Simulation summary

PBE0-D3(BJ) predicts that gaseous Mg(OH)2 has a molecular dipole moment of 0.12 D, an E_HOMO of -7.94 eV, a computed frontier orbital energy gap of 6.76 eV, a zero-point vibrational energy (ZPVE) of 62.4 kJ mol⁻¹, a S°(298 K) of 295 J/(mol K) and a wavenumber of the strongest IR-active mode in the harmonic approximation of 199 cm^-1. RPBE//r²SCAN+rVV10 gives the reaction 1/2 I2(g) → I(surface) on Ir(111) + 7.9 I/nm² (adsorbed on the bare surface) (0.76 nm² surface cell) (remark: r2SCAN+rVV10 missed its lab check) a mean energy of reaction for building up this coverage from zero of -0.58 eV and a mean reaction energy between 5.2 nm⁻² and this coverage of 0.58 eV. HSE06 predicts that wurtzite GaN with Zn on 16.7% of the cation sites and Ta on 8.33% of the cation sites (stress-free, one quasi-random Ga36Zn8Ta4N48 cell) (remark: not checked against measurements) has a static dielectric constant perpendicular to c at fixed strain of 10.23 and an ε_zz (static, z ∥ c) at constant strain of 11.55. rev-vdW-DF2 gives the reaction W(Cp)* → W(cyclo[CCHCHCHCH])* + H* on W(110) (remark: this method missed its lab check) an E_TS − E_IS, with the adsorbed reactant as initial state of 0.62 eV. RPBE on rescaled rev-vdW-DF2 geometries gives P substituting for one Rh atom 4.5 Å beneath the stepped Rh(211) surface (remark: the same calculation in rev-vdW-DF2 missed its lab check on pure metals) an energy change on replacing one rhodium atom with phosphorus drawn from gaseous PH3 less 3/2 H2, the removed atom going to solid rhodium of 0.12 eV. r²SCAN+rVV10//rev-vdW-DF2 predicts that cleavage of hydrogen from surface-bound CH3CH(CH2)CH3, with CH3C(CH2)CH3 and H both staying adsorbed, on Al3Ti(110) terminated by aluminum (remark: not checked against measurements) has a ΔE_rxn (species adsorbed separately) of 0.34 eV. r2SCAN gives a Ga atom (bonded to 5 O; 3.85 Å from the defect) at interstitial H (charge +1; as a hydroxyl; nearest metals Ga at 2.2 Å, Ga at 2.3 Å, Ga at 2.6 Å, Ga at 2.8 Å and Ga at 3.4 Å) in amorphous gallium zinc oxide with an atomic Ga:Zn ratio of 2:1 (remark: such values missed their lab check; a learned potential made the glass) a nuclear quadrupole coupling constant C_Q of ⁷¹Ga of 16.4 MHz and an asymmetry parameter of the nuclear quadrupole interaction of 0.56. RPBE gives a copper dopant on a ruthenium site in B2 AlRu in No. 221 (remark: not checked against measurements) a relaxation volume of -0.3 Å3, a dE_f/dε for biaxial strain in the (001) plane, tension positive of 4 meV/% and a slope of defect formation energy vs. axial tensile strain, uniaxial stress in the [100] direction of 1 meV/%. r2SCAN gives a carbon dopant on a sulfur site in hawleyite (CdS) a Bader charge of the C atom in charge state 0 of -0.90 e, a Bader charge of the C atom in charge state -1 of -1.07 e and a Bader charge of the C atom in charge state -2 of -1.21 e. r2SCAN gives interstitial H near the HfO2/Si(001) interface (7.9 Å into the Si from interface 2, the lower (001) face of Si against HfO2, bonded to 2 Si at charge +1, bonded to 1 Si at charge -1) (remark: one site in one model; shallow levels aren't counted; its depth differs with its charge) a stable defect charge at E_F − E_V = 0, with E_V that of Si of 1 e and an equilibrium defect charge for the Fermi level at E_C of Si of -1 e. ωB97X-D3(BJ) predicts that the RhH(CO)3···NH3 precursor complex on the gas-phase oxidative-addition pathway to RhH2(NH2)(CO)3 (calculated as a singlet) has a molar entropy at 298 K and 1 bar referenced to the isolated reactants of -144.6 J/(mol K) and a net Hirshfeld charge on the first reactant moiety of -0.21 e. ωB97M-V//ωB97X-D3(BJ) gives gas-phase elimination of an atomic iodine anion from ZnBrI⁻ to leave ZnBr (remark: not checked against measurements) a D(0 K) of 1.51 eV. LAK + Boltzmann transport with a constant mean free path predicts that Be12Co in No. 139 (after r2SCAN structural relaxation) (remark: the same calculation in r2SCAN missed its lab check) has a single-band carrier concentration at 295 K from the absolute value of the mean R_H of 3.50 ×10²² cm⁻³ and a Hall mobility per nm of mean free path at 295 K of 0.887 cm²/Vs. r²SCAN+rVV10 predicts that MoO2Cl2 adsorbed on a full inhibitor layer of pyridine (bound by pyridine → C5H4N* + ½ H2; 4.7 per nm²) on Cu(111) (clean surface) (1.48 nm² supercell) (remark: the adsorbed precursor is ionized, so this holds only at about one per cell) has a closest Mo···H contact, Mo of the molecule to H of an inhibitor of 2.90 Å, an elevation of the precursor's Mo above the highest non-hydrogen atom of the undisturbed layer of 2.3 Å and a net QTAIM (Bader) charge of the adsorbed species of -0.72 e. r2SCAN predicts that a molybdenum dopant on a titanium site in Ti2CN in No. 141 (alloy with ordered site occupancies) (remark: not checked against measurements) has a heat of solution of molybdenum (references: bulk Mo and bulk Ti) of 2.52 eV. PBE0-D3(BJ)//ωB97X-D3(BJ) predicts that gas-phase silyl group transfer between ZrCl4 and SiH4 producing Zr(SiH3)Cl3 and HCl (remark: not checked against measurements; the saddle lies below the separated products) has a singlet TS enthalpy relative to isolated reactants (T = 298 K) of 175.2 kJ mol⁻¹. r²SCAN-D4//ωB97X-D3(BJ) gives the electron-impact fragmentation of TiF3(OH) gas into the positive ion TiF3⁺ and the negative ion OH⁻ (remark: not checked against measurements) a thermochemical threshold E_th(0 K) of 12.20 eV. transition-state theory with Eckart tunneling on r²SCAN-D4//ωB97X-D3(BJ) gives the gas-phase abstraction Ru(CH2CHCHCH2)(PhEt) + H → Ru(cyclo[C(CH2CH2)CHCHCHCHCH])(CH2CHCHCH2) + H2 (PhEt: ethylbenzene) (remark: not checked against measurements) a log10 k_HPL at 100 °C (k in cm³/molecule/s) of -12.8, a log10 k_HPL at 200 °C (k in cm³/molecule/s) of -12.5, a log10 k_HPL at 300 °C (k in cm³/molecule/s) of -12.2 and a log10 k_HPL at 400 °C (k in cm³/molecule/s) of -12.0. B2GP-PLYP-D3(BJ)//ωB97X-D3(BJ) predicts that gaseous Ru(OH)3 (name: trihydroxoruthenium) has an electronic energy difference E(quartet) − E(doublet) of 0.44 eV. r²SCAN on r²SCAN+rVV10 geometries gives an F atom (in F4S; bonded to S; F-S 1.55 Å; one of 2 alike) of reacted SF6 (split into F4S (on Co) and 2 × F (on Co)) on bare Co(0001) slab (areal coverage of 1.19 per square nanometer) (remark: other products may be lower) a Bader effective charge of fluorine in the ground state of -0.66 e and a max–min spread in initial-state F 1s chemical shifts among like atoms of 0.05 eV. r²SCAN on r²SCAN+rVV10 geometries predicts that a Cl atom (bonded to Zr; accepting an H bond from O; one of 4 alike) of intact adsorbed ZrCl4 on hydroxylated α-cristobalite SiO2(101) (single silanols, 4.9 OH/nm²) (areal coverage of 0.61 per square nanometer) has a Bader effective charge of chlorine in the ground state of -0.66 e, a Bader charge of Cl with the core hole (hole charge included) of 0.05 e, a core-hole-induced increase in the adsorbate's Bader electron count (overestimates CT) of 0.11 and a max–min spread in initial-state Cl 2p3/2 chemical shifts among like atoms of 0.39 eV. r²SCAN ΔSCF on r²SCAN+rVV10 geometries predicts that a Zr atom (bonded to 4 Cl, and to 3 N of the surface) of intact adsorbed ZrCl4 on AlN(0001) surface with 3/4 of the topmost Al atoms terminated by NH2 and the remaining 1/4 by NH3 (areal coverage of 1.00 per square nanometer) (remark: not checked against measurements; the slab has an unscreened polarization field; less sure for a transition metal in a compound) has an E_B(Zr 3d5/2) − E_B(Zr 3d5/2 of Zr bonded to 4 Cl in gas-phase ZrCl4) of -3.90 eV, an initial-state term of ΔE_B(Zr 3d5/2) relative to Zr attached to 4 Cl in ZrCl4 gas of -2.54 eV and a Zr 3d5/2 final-state shift (screening part only) vs. Zr bonded to 4 Cl in ZrCl4(g) of -1.36 eV. r2SCAN gives interstitial Cr in anatase TiO2 in I41/amd a minimum Cr–O interatomic distance in charge state +6 of 1.65 Å, a minimum Cr–O interatomic distance in charge state +5 of 1.65 Å, a minimum Cr–O interatomic distance in charge state +4 of 1.75 Å, a minimum Cr–O interatomic distance in charge state +3 of 1.90 Å and a minimum Cr–O interatomic distance in charge state +2 of 1.93 Å. RPBE gives Si at the Cu(111)/bcc Ta(110) coincidence interface (interfacial solute density of one atom per 0.78 nm², 14:10 surface cells in coincidence at 10.2°, tantalum layer strained by 3.1% and -2.7%) (remark: not checked against measurements; an idealized interface, with no sites tried inside the Ta) a segregation energy at the most stable site, relative to a substitutional site in bulk Cu (negative = favorable segregation) of -0.37 eV. PBE0-D3(BJ) gives gaseous AsCl2 a molecular dipole moment of 1.55 D, an E_HOMO of -6.62 eV, a computed frontier orbital energy gap of 3.27 eV, a zero-point vibrational energy (ZPVE) of 5.9 kJ mol⁻¹, a S°(298 K) of 300 J/(mol K) and a wavenumber of the strongest IR-active mode in the harmonic approximation of 402 cm^-1. ωB97M-V/C-PCM//B3LYP-D4 gives H3O⁺-promoted hydrolysis of the Ge–Cl bond of Ge(OH)3-Cl in aqueous acid (3 additional explicit water molecules, 1 M etchant, associative mechanism) (remark: this method missed its lab check; probably too high, as the hydronium must stay beside the bond) a ΔG(separated reactants → reactant complex) at 25 °C of 32.8 kJ mol⁻¹, a Gibbs free energy of the first transition state (Ge-O bond formation) relative to the separated reactants at 25 °C of 47.3 kJ mol⁻¹, a relative free energy ΔG of the adduct IM1 at 25 °C (separated reactants taken as zero) of 48.8 kJ mol⁻¹, a relative Gibbs energy of the adduct INT2 (25 °C, separated reactants as zero) of 81.7 kJ mol⁻¹, a G(TS3, Ge-Cl breaking) − ΣG(isolated reactants) at 25 °C of 89.4 kJ mol⁻¹ and a ΔG_PC relative to isolated reactants (T = 25 °C) of 77.0 kJ mol⁻¹. HSE06 gives C-doped Janus 2H-MoSSe monolayer, C on the Se sublattice, free-standing (remark: such values missed their lab check) an E(+/0) - E_VBM of -0.20 eV, an E_CBM - E(+/0) of 2.31 eV, a (+1/0) transition level referenced to vacuum of -6.27 eV, an E(0/-) - E_VBM of 1.48 eV, an E_CBM - E(0/-) of 0.63 eV and a (0/-1) transition level referenced to vacuum of -4.59 eV. r²SCAN ΔSCF on HSE06 geometries gives a Hf atom (bonded to 5 O at 1.93 to 2.13 Å; 2.0 Å from the defect's centre; 1.3 Å into the amorphous HfO2 from the interface) at an O vacancy (charge +2; 0.3 Å into the amorphous HfO2 from the interface) in a stack of a-HfO2/a-SiO2 stack (remark: atoms' shifts narrowly missed their lab check; one small model of the interface; includes a wider rearrangement of the stack; atoms move off their sites; the frozen core made Hf's shifts 21% too large in test molecules) a Hf 4f binding energy shift with respect to the same atom without the defect of 1.09 eV. rev-vdW-DF2 predicts that SiH3Br adsorbed on the Mo(111) surface (remark: this method missed its lab check on binding energies) has a ΔG of adsorption at 200 °C and a pressure of 10 Pa, harmonic adsorbate model of -0.94 eV, a ΔG of adsorption at 300 °C and a pressure of 10 Pa, harmonic adsorbate model of -0.70 eV and a ΔG of adsorption at 400 °C and a pressure of 10 Pa, harmonic adsorbate model of -0.47 eV. r²SCAN+rVV10 predicts that Al:HfO2 in the antipolar Pbca phase, 6.25 cation% Al, with compensating V_O on 1.56% of O sites (0 GPa, Hf30Al2O63 quasirandom supercell, single configuration) has an average Bader charge of Al of 2.60 e, an average Bader charge of Hf of 2.73 e and an average Bader charge of O of -1.38 e. r²SCAN+rVV10 gives the polar Pca2₁ phase of Hf0.5Zr0.5O2 with 3.12 cat.% Ca and compensating vacancies on 1.56% of O sites (0% biaxially strained (111) film, disorder represented by a single Zr16Hf15CaO63 SQS, concerted polarization flip along the tetragonal pathway) an average anion displacement during polarization switching, measured against the cations of 0.531 Å and an effective anion charge averaged over the switching path of -1.97 e. PBE0-D3(BJ)//ωB97X-D3(BJ) gives the gas-phase dissociative ionization e⁻ + BCl2(OSiMe3) → BCl(OSiMe3)⁺ + Cl + 2 e⁻ (remark: not checked against measurements) a thermochemical threshold E_th(0 K) of 11.05 eV.